Relaxed structures from a DFT study of these cases:
- a 2-atom Nb cluster on α-cristobalite SiO2(101) with 2.4 OSiMe3 and 2.4 OH per nm²
- a single Nb adatom on α-cristobalite SiO2(101) with 2.4 OSiMe3 and 2.4 OH per nm²
- a 3-atom Nb cluster on α-cristobalite SiO2(101) with 2.4 OSiMe3 and 2.4 OH per nm²
- a 4-atom Nb cluster on α-cristobalite SiO2(101) with 2.4 OSiMe3 and 2.4 OH per nm²
- a 5-atom Nb cluster on α-cristobalite SiO2(101) with 2.4 OSiMe3 and 2.4 OH per nm²
- a 6-atom Nb cluster on α-cristobalite SiO2(101) with 2.4 OSiMe3 and 2.4 OH per nm²

They can include metastable forms and reference structures, such as a clean host or a free molecule. Learned potentials proposed many of the starting structures, and made any amorphous part.

A slab (C12H48Nb6O64Si36), relaxed in r2SCAN+rVV10 with the first 40 atoms held:
166
Lattice="12.8567 0 0 -2.0524 12.6918 0 0 0 30.6" pbc="T T F"
H 7.08 2.814 2
H 3.353 5.987 2
H -0.375 9.16 2
H 8.755 12.333 2
H 1.73 0.184 2.474
H 10.859 3.357 2.474
H 7.132 6.53 2.474
H 3.405 9.703 2.474
O 5.86 1.102 3.332
O 2.133 4.275 3.332
O 11.262 7.448 3.332
O 7.535 10.621 3.332
Si 6.589 2.542 3.355
Si 2.862 5.715 3.355
Si -0.866 8.888 3.355
Si 8.264 12.061 3.355
Si 2.254 0.294 3.843
O 9.266 0.518 3.774
Si 11.383 3.467 3.843
O 5.539 3.691 3.774
Si 7.656 6.64 3.843
O 1.812 6.864 3.774
Si 3.929 9.813 3.843
O 10.942 10.037 3.774
O 0 2.816 3.898
O 9.129 5.989 3.898
O 5.402 9.162 3.898
O 1.675 12.335 3.898
Si 5.232 0.017 4.345
O 2.383 1.84 4.29
Si 1.505 3.19 4.345
O 11.512 5.013 4.29
Si 10.634 6.363 4.345
O 7.785 8.186 4.29
Si 6.907 9.536 4.345
O 4.058 11.358 4.29
O 7.806 2.577 4.414
O 4.078 5.75 4.414
O 0.351 8.923 4.414
O 9.48 12.096 4.414
Si 9.105 1.724 4.833
Si 5.376 4.891 4.849
Si 1.649 8.069 4.838
O 10.411 2.672 4.866
O 6.681 5.845 4.866
O 2.957 9.017 4.866
Si 10.778 11.235 4.855
O -0.773 12.189 4.865
O 5.295 0.613 5.845
O 1.527 3.811 5.84
O 10.677 7.004 5.827
O 6.918 10.148 5.852
O 8.888 1.131 6.31
O 5.175 4.295 6.336
O 1.429 7.479 6.318
O 10.581 10.649 6.349
O 9.538 5.099 7.193
Si 4.821 0.206 7.334
O 0.483 1.887 7.275
Si 1.097 3.38 7.336
Si 10.214 6.565 7.308
O 5.818 8.268 7.29
O 2.09 11.43 7.277
Si 6.479 9.74 7.355
O 11.085 0.594 7.685
O 3.607 6.918 7.712
Si 9.594 1.196 7.754
O 3.728 1.284 7.825
O 7.343 3.749 7.762
Si 5.844 4.341 7.807
Si 2.11 7.516 7.777
O -0.13 10.101 7.807
Si -1.635 10.682 7.837
O -0.031 4.379 7.921
O 9.116 7.603 7.872
O 5.39 10.774 7.96
Si 12.552 0.902 8.295
O 9.686 2.711 8.319
O 2.371 3.463 8.322
Si 8.846 4.09 8.255
O 11.476 6.581 8.308
Si 5.08 7.235 8.295
Si 1.371 10.418 8.324
O 6.068 0.252 8.361
O 5.928 5.862 8.363
O 2.194 9.024 8.366
O 7.745 9.777 8.354
O -1.559 12.195 8.413
O 8.699 0.302 8.739
O 1.226 6.585 8.742
Si 3.606 2.549 8.824
O 4.953 3.444 8.807
Si -0.129 5.709 8.841
O 10.323 9.771 8.82
Si 8.98 8.873 8.869
Si 5.302 12.11 8.872
O 12.484 1.53 9.788
O 8.898 4.715 9.75
O 5.04 7.801 9.815
O 1.419 11.019 9.828
H 12.139 2.422 9.9
H 8.465 5.56 9.905
H 4.553 8.611 9.995
H 0.892 11.796 10.036
O 3.338 1.992 10.3
O -0.327 5.309 10.387
O 8.715 8.33 10.354
H 0.185 8.405 10.42
O 5.186 11.774 10.447
H 7.958 2.224 10.633
H 11.344 8.159 10.841
H 10.173 0.264 11.026
H 6.287 1.855 11.051
C -0.49 8.052 11.205
H 2.366 6.269 11.254
H 6.374 9.866 11.343
C 7.32 1.777 11.399
H 6.938 6.039 11.601
Si 7.803 0.01 11.718
H 0.977 3.438 11.678
H 4.101 4.598 11.728
Si -0.06 6.309 11.706
Si 3.167 2.317 11.909
Si 8.123 8.181 11.891
C 7.597 12.577 11.906
H -0.36 8.748 12.049
H 0.792 1.733 12.095
H 8.61 5.72 12.101
C 6.561 9.157 12.15
H 7.94 11.559 12.093
H 4.542 0.258 12.226
C 1.744 6.255 12.153
C 7.761 6.39 12.232
H 5.702 8.486 12.203
H 7.426 2.386 12.301
C 1.382 2.632 12.293
H 5.327 3.47 12.299
C 4.273 3.737 12.378
H 2.836 0.038 12.721
C 3.709 0.729 12.748
H 2.005 5.38 12.748
H 2.018 7.14 12.748
H 9.76 9.823 12.713
H 9.965 0.494 12.76
H 10.677 5.679 12.823
H 4.227 11.228 12.975
C 11.737 5.657 13.084
H 10.315 8.147 13.071
C 9.453 8.819 13.053
H 6.605 9.709 13.09
H 1.254 2.9 13.346
H 12.002 4.621 13.311
H 7.423 6.294 13.269
C 4.907 12.047 13.273
H 4.08 4.057 13.406
H 6.4 0.162 13.759
H 4.025 0.961 13.78
H -0.98 6.244 13.997
H 5.647 11.649 13.972
H 9.036 8.902 14.064
Nb -1.301 10.148 14.424
Nb 1.034 9.195 14.696
Nb 0.846 11.848 14.799
Nb -1.537 12.261 14.77
Nb 3.11 10.9 15.074
Nb 3.219 8.712 15.187

A slab (C12H48Nb6O64Si36, net moment 2 μB), relaxed in r2SCAN+rVV10 with the first 40 atoms held:
166
Lattice="12.8567 0 0 -2.0524 12.6918 0 0 0 30.6" pbc="T T F"
H 7.08 2.814 2
H 3.353 5.987 2
H -0.375 9.16 2
H 8.755 12.333 2
H 1.73 0.184 2.474
H 10.859 3.357 2.474
H 7.132 6.53 2.474
H 3.405 9.703 2.474
O 5.86 1.102 3.332
O 2.133 4.275 3.332
O 11.262 7.448 3.332
O 7.535 10.621 3.332
Si 6.589 2.542 3.355
Si 2.862 5.715 3.355
Si -0.866 8.888 3.355
Si 8.264 12.061 3.355
Si 2.254 0.294 3.843
O 9.266 0.518 3.774
Si 11.383 3.467 3.843
O 5.539 3.691 3.774
Si 7.656 6.64 3.843
O 1.812 6.864 3.774
Si 3.929 9.813 3.843
O 10.942 10.037 3.774
O 0 2.816 3.898
O 9.129 5.989 3.898
O 5.402 9.162 3.898
O 1.675 12.335 3.898
Si 5.232 0.017 4.345
O 2.383 1.84 4.29
Si 1.505 3.19 4.345
O 11.512 5.013 4.29
Si 10.634 6.363 4.345
O 7.785 8.186 4.29
Si 6.907 9.536 4.345
O 4.058 11.358 4.29
O 7.806 2.577 4.414
O 4.078 5.75 4.414
O 0.351 8.923 4.414
O 9.48 12.096 4.414
Si 9.108 1.723 4.845
Si 5.378 4.894 4.843
Si 1.648 8.069 4.843
Si 10.778 11.235 4.842
O 10.412 2.674 4.862
O 6.681 5.848 4.864
O 2.954 9.02 4.866
O -0.777 12.194 4.869
O 5.258 0.623 5.847
O 10.682 7.009 5.821
O 6.917 10.181 5.832
O 1.5 3.755 5.867
O 8.949 1.142 6.34
O 5.192 4.297 6.325
O 1.432 7.497 6.333
O 10.579 10.595 6.307
O 9.77 4.996 7.228
O 5.912 8.236 7.244
Si 10.321 6.51 7.31
Si 6.547 9.716 7.335
O 2.182 11.423 7.349
Si 4.898 0.209 7.366
Si 1.202 3.379 7.413
O 0.624 1.873 7.523
O 7.455 3.833 7.63
O 3.669 6.945 7.604
O 11.177 0.656 7.727
O -0.05 10.037 7.67
Si 9.652 1.182 7.793
Si 5.936 4.351 7.76
Si 2.173 7.515 7.766
Si -1.572 10.572 7.757
O 9.146 7.436 7.921
O 3.808 1.221 7.991
O 0.091 4.373 8.034
O 5.469 10.703 8.023
O 11.628 6.631 8.239
Si 5.126 7.234 8.243
O 7.877 9.733 8.244
O 6.224 0.254 8.28
O 2.555 3.51 8.279
Si 8.918 4.088 8.27
Si 1.397 10.386 8.301
Si 12.644 0.797 8.378
O 9.668 2.667 8.429
O 5.955 5.856 8.351
O 2.243 9.014 8.399
O -1.509 12.072 8.353
O 10.438 9.598 8.718
O 8.83 0.198 8.756
O 5.136 3.381 8.756
O 1.351 6.581 8.776
Si 9.044 8.778 8.817
Si 3.742 2.58 8.875
Si -0.032 5.75 8.878
Si 5.391 12.073 8.89
O 8.868 4.759 9.743
O 5.018 7.826 9.745
H 8.512 5.648 9.84
O 1.252 10.993 9.824
H 4.546 8.652 9.883
H 0.959 11.926 9.9
O 12.588 1.136 9.99
H 12.188 1.957 10.301
O 8.724 8.329 10.332
O 3.49 2.206 10.41
O -0.315 5.459 10.426
O 5.177 11.757 10.445
H 7.543 2.097 10.526
H 0.065 8.58 10.479
H 8.26 11.518 10.503
H 11.182 8.289 10.739
H 9.914 10.856 10.728
H 5.815 1.852 10.794
H 3.878 5.29 10.797
H 1.012 3.805 11.186
C -0.687 8.201 11.18
C 8.921 10.991 11.196
C 6.796 1.764 11.255
H 5.313 4.452 11.391
H 5.927 9.726 11.383
H 2.219 6.887 11.545
C 4.266 4.673 11.613
Si -0.211 6.486 11.743
Si 8.352 9.277 11.663
Si 7.188 0.035 11.818
Si 3.301 3.092 11.814
C 1.481 3.306 12.033
Nb 0.006 10.867 12.006
Nb -1.717 12.388 11.992
H 6.849 2.463 12.093
H 6.218 8.117 12.057
H -0.653 8.769 12.146
C 6.55 9.157 12.071
H 9.009 11.588 12.132
H 9.608 0.612 12.153
H 1.04 2.306 12.165
C 1.525 6.691 12.367
H 4.232 5.28 12.521
H 2.898 11.853 12.485
H 10.469 5.728 12.605
C 8.801 0.153 12.729
H 1.226 3.849 12.944
C 3.9 11.914 12.922
H 3.828 1.029 13.014
C 11.482 5.801 13.01
H 1.909 5.86 12.953
H 1.522 7.584 13.007
H 10.36 8.716 13.068
H 6.385 9.552 13.077
H 4.213 10.885 13.124
H 7.111 11.901 13.135
C 9.268 8.66 13.162
C 3.951 2.098 13.256
H 11.79 4.797 13.312
H 9.012 7.629 13.417
H 5.004 2.254 13.489
H 8.614 0.81 13.585
H 11.459 6.433 13.901
H 3.802 12.419 13.886
H 8.934 9.293 14
H 3.365 2.361 14.147
Nb 12.535 0.279 14.345
Nb 0.048 12.672 14.268
Nb 0.666 10.316 14.384
Nb 11.128 10.637 14.435

A slab (C12H48Nb6O64Si36), relaxed in r2SCAN+rVV10 with the first 40 atoms held:
166
Lattice="12.8567 0 0 -2.0524 12.6918 0 0 0 30.6" pbc="T T F"
H 7.08 2.814 2
H 3.353 5.987 2
H -0.375 9.16 2
H 8.755 12.333 2
H 1.73 0.184 2.474
H 10.859 3.357 2.474
H 7.132 6.53 2.474
H 3.405 9.703 2.474
O 5.86 1.102 3.332
O 2.133 4.275 3.332
O 11.262 7.448 3.332
O 7.535 10.621 3.332
Si 6.589 2.542 3.355
Si 2.862 5.715 3.355
Si -0.866 8.888 3.355
Si 8.264 12.061 3.355
Si 2.254 0.294 3.843
O 9.266 0.518 3.774
Si 11.383 3.467 3.843
O 5.539 3.691 3.774
Si 7.656 6.64 3.843
O 1.812 6.864 3.774
Si 3.929 9.813 3.843
O 10.942 10.037 3.774
O 0 2.816 3.898
O 9.129 5.989 3.898
O 5.402 9.162 3.898
O 1.675 12.335 3.898
Si 5.232 0.017 4.345
O 2.383 1.84 4.29
Si 1.505 3.19 4.345
O 11.512 5.013 4.29
Si 10.634 6.363 4.345
O 7.785 8.186 4.29
Si 6.907 9.536 4.345
O 4.058 11.358 4.29
O 7.806 2.577 4.414
O 4.078 5.75 4.414
O 0.351 8.923 4.414
O 9.48 12.096 4.414
Si 9.105 1.724 4.834
Si 5.376 4.891 4.849
Si 1.649 8.069 4.838
O 10.411 2.672 4.866
O 6.681 5.845 4.866
O 2.957 9.016 4.866
Si 10.778 11.235 4.855
O -0.773 12.189 4.865
O 5.296 0.614 5.845
O 1.523 3.812 5.841
O 10.676 7.003 5.827
O 6.918 10.15 5.851
O 8.887 1.13 6.311
O 5.176 4.294 6.335
O 1.429 7.478 6.318
O 10.584 10.647 6.349
O 9.559 5.088 7.201
Si 4.831 0.196 7.333
O 0.491 1.881 7.278
Si 1.105 3.375 7.339
Si 10.225 6.559 7.311
O 5.837 8.254 7.283
O 2.107 11.418 7.272
Si 6.487 9.731 7.352
O 11.093 0.592 7.677
O 3.618 6.918 7.695
Si 9.599 1.188 7.753
O 3.734 1.266 7.836
O 7.353 3.75 7.75
Si 5.851 4.335 7.804
Si 2.121 7.512 7.772
O -0.121 10.1 7.802
Si -1.627 10.678 7.835
O -0.021 4.369 7.939
O 9.124 7.591 7.882
O 5.394 10.755 7.967
Si 12.558 0.897 8.295
O 9.686 2.701 8.326
O 2.387 3.458 8.315
Si 8.853 4.083 8.257
O 11.496 6.583 8.3
Si 5.088 7.229 8.288
O 7.758 9.775 8.346
Si 1.381 10.413 8.321
O 6.084 0.245 8.354
O 5.928 5.851 8.37
O 2.202 9.018 8.366
O -1.556 12.19 8.414
O 8.713 0.283 8.738
O 1.245 6.576 8.739
Si 3.615 2.539 8.824
O 4.968 3.426 8.802
Si -0.115 5.709 8.846
O 10.333 9.763 8.817
Si 8.988 8.868 8.869
Si 5.312 12.097 8.872
O 12.482 1.524 9.788
O 8.894 4.705 9.754
O 5.038 7.806 9.804
O 1.431 11.015 9.825
H 12.132 2.414 9.9
H 8.456 5.547 9.908
H 4.567 8.628 9.97
H 0.9 11.787 10.04
O 3.344 1.993 10.305
O -0.319 5.333 10.397
O 8.715 8.335 10.356
H 0.12 8.425 10.356
O 5.191 11.763 10.447
H 7.93 2.224 10.634
H 11.296 8.179 10.837
H 6.251 1.843 11.004
H 10.148 0.269 11.075
C -0.526 8.086 11.17
H 2.362 6.455 11.26
C 7.273 1.774 11.381
H 6.386 9.884 11.382
H 0.966 3.506 11.617
H 4.066 4.705 11.585
H 6.973 6.041 11.616
Si 7.767 0.013 11.724
Si -0.066 6.36 11.7
Si 3.173 2.419 11.893
Si 8.135 8.188 11.897
H -0.372 8.798 11.996
C 7.558 12.603 11.955
H 0.81 1.817 12.108
H 5.33 3.604 12.125
H 8.649 5.731 12.11
C 1.736 6.351 12.15
C 7.795 6.395 12.247
H 5.704 8.46 12.162
C 6.559 9.138 12.159
H 7.903 11.592 12.178
H 7.349 2.386 12.284
C 1.386 2.734 12.265
C 4.28 3.869 12.255
H 4.646 0.486 12.416
H 2.911 0.151 12.731
H 2.032 5.448 12.684
H 9.75 9.869 12.674
H 9.904 0.546 12.798
C 3.729 0.898 12.834
H 10.686 5.703 12.833
H 1.97 7.2 12.81
H 4.004 11.414 12.944
C 9.461 8.869 13.042
C 11.747 5.711 13.091
H 10.334 8.211 13.068
H 6.58 9.646 13.126
H 1.255 3.044 13.306
H 4.143 4.226 13.279
H 12.036 4.688 13.34
H 7.46 6.293 13.284
C 4.845 12.056 13.265
H 6.526 0.207 13.859
H 3.906 1.179 13.886
H 5.53 11.455 13.869
H -0.983 6.321 13.992
H 9.052 8.972 14.054
Nb -1.289 10.217 14.359
Nb 1.037 9.264 14.708
Nb -1.551 12.322 14.712
Nb 0.845 11.918 14.803
Nb 3.092 10.974 15.125
Nb 3.202 8.783 15.262

A slab (C12H48Nb6O64Si36, net moment 2 μB), relaxed in r2SCAN+rVV10 with the first 40 atoms held:
166
Lattice="12.8567 0 0 -2.0524 12.6918 0 0 0 30.6" pbc="T T F"
H 7.08 2.814 2
H 3.353 5.987 2
H -0.375 9.16 2
H 8.755 12.333 2
H 1.73 0.184 2.474
H 10.859 3.357 2.474
H 7.132 6.53 2.474
H 3.405 9.703 2.474
O 5.86 1.102 3.332
O 2.133 4.275 3.332
O 11.262 7.448 3.332
O 7.535 10.621 3.332
Si 6.589 2.542 3.355
Si 2.862 5.715 3.355
Si -0.866 8.888 3.355
Si 8.264 12.061 3.355
Si 2.254 0.294 3.843
O 9.266 0.518 3.774
Si 11.383 3.467 3.843
O 5.539 3.691 3.774
Si 7.656 6.64 3.843
O 1.812 6.864 3.774
Si 3.929 9.813 3.843
O 10.942 10.037 3.774
O 0 2.816 3.898
O 9.129 5.989 3.898
O 5.402 9.162 3.898
O 1.675 12.335 3.898
Si 5.232 0.017 4.345
O 2.383 1.84 4.29
Si 1.505 3.19 4.345
O 11.512 5.013 4.29
Si 10.634 6.363 4.345
O 7.785 8.186 4.29
Si 6.907 9.536 4.345
O 4.058 11.358 4.29
O 7.806 2.577 4.414
O 4.078 5.75 4.414
O 0.351 8.923 4.414
O 9.48 12.096 4.414
Si 9.108 1.723 4.839
Si 5.378 4.894 4.842
Si 1.65 8.069 4.841
Si 10.776 11.232 4.847
O 10.412 2.675 4.864
O 6.682 5.847 4.865
O 2.955 9.021 4.866
O -0.777 12.192 4.869
O 5.24 0.638 5.839
O 10.675 7.013 5.822
O 6.93 10.166 5.84
O 1.509 3.769 5.862
O 8.941 1.123 6.322
O 5.182 4.301 6.326
O 1.453 7.486 6.329
O 10.569 10.595 6.315
O 9.666 5.062 7.222
O 5.859 8.248 7.24
Si 4.82 0.227 7.342
Si 10.258 6.564 7.314
Si 6.499 9.729 7.336
O 2.073 11.456 7.295
Si 1.148 3.412 7.398
O 0.517 1.925 7.47
O 7.413 3.791 7.67
O 3.646 6.935 7.707
O -0.112 10.004 7.73
O 11.128 0.602 7.773
Si 9.617 1.175 7.785
Si 5.904 4.348 7.771
Si 2.154 7.537 7.782
Si -1.615 10.602 7.784
O 3.735 1.258 7.948
O 9.117 7.552 7.888
O 5.394 10.737 7.948
O 0.045 4.437 7.978
O 6.118 0.258 8.29
O 2.468 3.513 8.32
Si 8.892 4.085 8.257
O 11.543 6.651 8.278
Si 5.128 7.24 8.275
O 7.768 9.761 8.33
Si 1.355 10.401 8.283
O -1.481 12.129 8.302
Si 12.615 0.818 8.355
O 9.686 2.682 8.365
O 5.961 5.859 8.352
O 2.236 9.052 8.365
O 8.727 0.241 8.737
O 5.064 3.408 8.762
O 1.278 6.643 8.782
O 10.341 9.719 8.781
Si 3.679 2.589 8.875
Si -0.086 5.781 8.87
Si 8.983 8.842 8.866
Si 5.307 12.08 8.854
O 8.879 4.71 9.75
O 5.115 7.834 9.783
O 1.259 11.027 9.801
H 8.431 5.548 9.897
H 4.712 8.691 9.95
H 1.035 11.976 9.877
O 12.606 1.187 9.966
H 12.172 1.994 10.271
H 7.478 2.147 10.417
O 3.453 2.174 10.406
O -0.324 5.44 10.419
O 8.71 8.325 10.353
H -0.074 8.578 10.448
O 5.096 11.736 10.405
H 11.08 8.178 10.764
H 3.946 5.241 10.865
H 5.847 1.784 10.983
H 9.822 0.475 11.142
C -0.774 8.16 11.181
C 6.901 1.76 11.261
H 1.052 3.856 11.308
H 2.23 6.973 11.344
H 6.438 9.951 11.267
H 5.359 4.324 11.399
H 6.82 6.101 11.406
Si 7.462 0.043 11.723
C 4.329 4.584 11.65
Si -0.163 6.482 11.723
Si 3.323 3.028 11.836
Si 8.062 8.172 11.876
Nb -0.069 10.848 11.886
Nb -1.673 12.492 11.918
C 9.295 0.124 12.033
H 7.056 2.453 12.093
C 1.529 3.334 12.138
H 8.419 5.694 12.072
C 7.586 6.395 12.129
H -0.767 8.755 12.129
C 6.577 9.263 12.1
C 1.606 6.758 12.215
H 5.666 8.67 12.2
H 1.014 2.377 12.314
H 7.698 11.873 12.34
H 4.344 5.16 12.578
H 9.803 9.639 12.649
H 9.5 0.849 12.829
H 10.624 5.674 12.808
H 2.059 5.942 12.772
H 1.618 7.654 12.851
H 3.408 11.903 12.915
H 3.97 0.926 13.008
H 6.691 9.862 13.006
H 1.373 3.915 13.05
C 11.676 5.753 13.091
H 7.136 6.288 13.12
C 9.372 8.712 13.093
C 4.022 2.006 13.239
H 10.159 7.974 13.236
C 4.468 12.043 13.159
H 12.023 4.746 13.335
H 5.074 2.21 13.448
H 4.857 11.069 13.461
H 6.577 0.015 14.026
H 11.748 6.362 13.997
Nb 2.091 0.024 14.078
H 8.89 8.935 14.051
H 3.466 2.235 14.16
Nb 0.789 10.472 14.218
Nb 12.392 0.16 14.293
Nb 11.096 10.639 14.254

A slab (C12H48Nb6O64Si36, net moment 2 μB), relaxed in r2SCAN+rVV10 with the first 40 atoms held:
166
Lattice="12.8567 0 0 -2.0524 12.6918 0 0 0 30.6" pbc="T T F"
H 7.08 2.814 2
H 3.353 5.987 2
H -0.375 9.16 2
H 8.755 12.333 2
H 1.73 0.184 2.474
H 10.859 3.357 2.474
H 7.132 6.53 2.474
H 3.405 9.703 2.474
O 5.86 1.102 3.332
O 2.133 4.275 3.332
O 11.262 7.448 3.332
O 7.535 10.621 3.332
Si 6.589 2.542 3.355
Si 2.862 5.715 3.355
Si -0.866 8.888 3.355
Si 8.264 12.061 3.355
Si 2.254 0.294 3.843
O 9.266 0.518 3.774
Si 11.383 3.467 3.843
O 5.539 3.691 3.774
Si 7.656 6.64 3.843
O 1.812 6.864 3.774
Si 3.929 9.813 3.843
O 10.942 10.037 3.774
O 0 2.816 3.898
O 9.129 5.989 3.898
O 5.402 9.162 3.898
O 1.675 12.335 3.898
Si 5.232 0.017 4.345
O 2.383 1.84 4.29
Si 1.505 3.19 4.345
O 11.512 5.013 4.29
Si 10.634 6.363 4.345
O 7.785 8.186 4.29
Si 6.907 9.536 4.345
O 4.058 11.358 4.29
O 7.806 2.577 4.414
O 4.078 5.75 4.414
O 0.351 8.923 4.414
O 9.48 12.096 4.414
Si 9.107 1.718 4.841
Si 5.375 4.892 4.837
Si 1.644 8.066 4.84
Si 10.777 11.231 4.845
O 10.406 2.678 4.864
O 6.679 5.848 4.867
O 2.955 9.012 4.867
O -0.777 12.188 4.868
O 5.228 0.699 5.815
O 1.595 3.827 5.824
O 10.666 6.99 5.85
O 6.932 10.145 5.856
O 8.957 1.075 6.309
O 5.179 4.27 6.31
O 1.382 7.489 6.321
O 10.598 10.566 6.31
O 2.207 11.424 7.172
Si 4.873 0.229 7.319
O 0.522 1.955 7.272
Si 1.182 3.423 7.331
O 9.642 5.102 7.289
O 5.884 8.252 7.307
Si 10.299 6.571 7.371
Si 6.54 9.725 7.369
O 3.62 6.891 7.522
O 11.189 0.559 7.716
O 7.413 3.781 7.667
Si 5.902 4.329 7.747
Si 2.142 7.509 7.742
O -0.017 10.048 7.679
Si -1.505 10.675 7.735
Si 9.685 1.141 7.751
O 0.102 4.488 7.856
O 3.788 1.199 8.033
O 9.229 7.603 8.026
O 5.462 10.734 8.024
O 6.22 0.297 8.195
Si 5.047 7.205 8.211
Si 1.475 10.404 8.195
O -1.358 12.216 8.154
Si 12.681 0.885 8.255
O 9.746 2.669 8.259
O 2.476 3.452 8.298
Si 8.9 4.037 8.253
O 5.923 5.85 8.308
O 11.579 6.623 8.349
O 2.319 9.031 8.302
O 7.844 9.76 8.331
O 8.813 0.233 8.749
O 5.076 3.402 8.766
O 1.309 6.644 8.804
O 10.462 9.847 8.823
Si 3.693 2.572 8.893
Si -0.031 5.734 8.874
Si 9.104 8.947 8.911
Si 5.363 12.126 8.852
O 1.462 11.177 9.637
O 4.825 7.734 9.726
H 0.684 11.823 9.725
O -0.122 1.47 9.769
O 8.882 4.549 9.785
H 4.202 8.455 9.862
H 8.165 5.109 10.097
H 6.91 6.359 10.3
O -0.215 5.193 10.361
H 6.133 9.607 10.404
O 5.037 11.875 10.401
H 12.199 0.942 10.454
O 3.478 2.297 10.469
H 6.644 2.318 10.47
H 3.842 5.352 10.509
O 8.987 8.681 10.521
H 8.34 1.851 10.656
H 2.102 5.173 10.75
H 9.941 6.274 10.978
C 7.373 1.895 11.164
C 3.072 5.046 11.223
H 10.471 3.223 11.316
C 7.103 6.57 11.352
C 6.512 9.589 11.419
Nb 10.774 10.161 11.435
H 4.505 0.251 11.639
H 6.988 10.552 11.609
Si 6.967 0.171 11.729
Si 7.774 8.281 11.671
Nb 1.159 0.184 11.773
Si 3.411 3.318 11.797
Si 11.913 5.127 11.844
H 7.742 5.809 11.804
H 6.127 6.513 11.842
H 10.979 7.419 11.831
Nb 0.681 11.196 11.849
C 10.571 6.391 11.856
H 7.493 2.58 12.003
C 11.174 3.449 12.122
H 3.129 5.745 12.062
H 5.661 9.481 12.096
H 11.893 2.627 12.175
H 5.771 3.927 12.227
C 3.184 12.521 12.344
H 1.111 2.547 12.435
H 3.101 11.421 12.386
Nb 9.777 12.056 12.637
H 7.154 12.568 12.696
C 4.985 3.412 12.78
H 9.96 6.306 12.755
Nb -0.274 9.112 12.813
C 2.115 2.542 12.886
H 0.795 6.551 12.854
H 2.43 1.503 13.142
H 5.369 2.454 13.125
H 10.616 3.449 13.064
C 6.131 12.466 13.083
C 0.293 5.62 13.15
H 5.015 0.215 13.34
H 1.073 4.885 13.335
C 8.367 8.295 13.435
H 6.024 11.48 13.532
H 9.442 8.459 13.552
H 4.76 4.016 13.665
H 8.069 0.524 13.873
H 2.007 3.034 13.854
H 8.097 7.347 13.914
Nb -1.324 10.971 13.928
H 7.879 9.109 13.975
H -0.226 5.804 14.095
